{"formula": "ordered MoS0.5Se1.5", "case": "freestanding sheet, uniaxially strained by +3.2% along a shortest lattice vector", "xc": "DFT-PBE", "remark": "doubtful", "ionisation energy [eV]": 5.36}
{"formula": "PbSe", "case": "freestanding sheet, uniaxial ΔL/L0 = -0.5% along the in-plane direction orthogonal to a shortest lattice vector", "xc": "rVV10", "ionisation energy [eV]": 4.61}
{"formula": "GaSe", "case": "freestanding sheet, uniaxially strained by -0.5% along a shortest lattice vector", "xc": "DFT (r2SCAN)", "ionisation energy [eV]": 6.08}
{"formula": "ordered HfS1.25Se0.75", "case": "freestanding sheet", "xc": "DFT (LDA)", "ionisation energy [eV]": 5.95}
{"formula": "S3Sb2", "case": "freestanding sheet, uniaxially strained by -1.6% along a shortest lattice vector", "xc": "DFT-PBE", "ionisation energy [eV]": 5.83}
{"formula": "GeSSe", "case": "freestanding sheet, biaxial strain ε∥ = +3%", "xc": "PW91", "remark": "doubtful", "ionisation energy [eV]": 6.46}
{"formula": "AsScSe2Te", "case": "freestanding sheet, in the unit cell of ScSbSe2Te", "xc": "DFT-PBE", "remark": "doubtful", "ionisation energy [eV]": 5.18}
{"formula": "Bi2Te3", "case": "freestanding sheet", "xc": "DFT-PBE", "ionisation energy [eV]": 5.45}
{"formula": "AsSbSTe2", "case": "sheet", "xc": "DFT-PBEsol", "remark": "doubtful", "ionisation energy [eV]": 5.76}
{"formula": "ZrTiSn2S8", "case": "sheet", "xc": "DFT (r2SCAN)", "ionisation energy [eV]": 6.80}
{"formula": "SnS", "case": "sheet, +3.2% uniaxial strain along a shortest lattice vector, other dimensions held", "xc": "hybrid DFT (HSE06)", "remark": "doubtful: the k-points may have missed a band edge, or a crossing of bands", "ionisation energy [eV]": 4.95}
{"formula": "Sb2SeTe2", "case": "freestanding sheet, biaxial strain ε∥ = +0.75%", "xc": "DFT (r2SCAN)", "remark": "doubtful", "ionisation energy [eV]": 5.67}
{"formula": "C", "case": "freestanding sheet, uniaxial ΔL/L0 = +1.5% along the in-plane direction orthogonal to a shortest lattice vector", "xc": "DFT (r2SCAN)", "ionisation energy [eV]": 4.34}
{"formula": "ordered In0.5Ga0.5Se", "case": "freestanding sheet, biaxial strain ε∥ = +0.75%", "xc": "hybrid DFT (HSE06)", "remark": "doubtful", "ionisation energy [eV]": 6.39}
{"formula": "ordered GeSe0.5S0.5", "case": "freestanding sheet", "xc": "DFT (r2SCAN)", "ionisation energy [eV]": 4.31}
{"formula": "Ge5O3Se3Sn", "case": "freestanding sheet", "xc": "DFT-PBEsol", "remark": "doubtful", "ionisation energy [eV]": 5.14}
{"formula": "Cl3Y", "case": "freestanding sheet", "xc": "hybrid DFT (HSE06)", "ionisation energy [eV]": 9.37}
{"formula": "BeSiCS", "case": "sheet", "xc": "DFT (r2SCAN)", "remark": "doubtful", "ionisation energy [eV]": 4.98}
{"formula": "CdI2", "case": "freestanding sheet, biaxial strain ε∥ = +0.75%", "xc": "WC", "ionisation energy [eV]": 6.32}
{"formula": "Bi2Sb2STe5", "case": "sheet", "xc": "DFT-PBE", "remark": "doubtful", "ionisation energy [eV]": 5.44}
{"formula": "ordered Ga0.5Al0.5Te", "case": "freestanding sheet", "xc": "PBEsol+SOC", "remark": "doubtful", "ionisation energy [eV]": 5.23}
{"formula": "Bi2SeTe2", "case": "freestanding sheet", "xc": "DFT (LDA)", "ionisation energy [eV]": 5.55}
{"formula": "WS2", "case": "sheet, +2.4% biaxial strain in its plane", "xc": "DFT-PBEsol", "ionisation energy [eV]": 5.66}
{"formula": "Bi4Sb2Te9", "case": "freestanding sheet, biaxial strain ε∥ = +1%", "xc": "r2SCAN+D3(BJ)", "remark": "doubtful", "ionisation energy [eV]": 5.38}
{"formula": "MoSeTe", "case": "freestanding sheet", "xc": "hybrid DFT (HSE06)", "remark": "doubtful", "ionisation energy [eV]": 5.14}
{"formula": "Cl4InLi", "case": "freestanding sheet", "xc": "DFT-PBEsol", "ionisation energy [eV]": 8.04}
{"formula": "TlGaSSe", "case": "sheet", "xc": "DFT-PBE", "remark": "doubtful", "ionisation energy [eV]": 5.34}
{"formula": "ordered Ge0.5Sn0.5SSe", "case": "freestanding sheet, biaxial strain ε∥ = +1.2%", "xc": "hybrid DFT (HSE06)", "ionisation energy [eV]": 6.43}
{"formula": "GeS", "case": "sheet, +1.2% biaxial strain in its plane", "xc": "PBE0@PBE", "ionisation energy [eV]": 5.92}
{"formula": "HfS2", "case": "sheet", "xc": "rev-vdW-DF2", "ionisation energy [eV]": 6.59}
{"formula": "InGaSSe", "case": "sheet", "xc": "DFT (r2SCAN)", "ionisation energy [eV]": 6.27}
{"formula": "InSe", "case": "sheet, +1.5% biaxial strain in its plane", "xc": "TPSS", "ionisation energy [eV]": 5.95}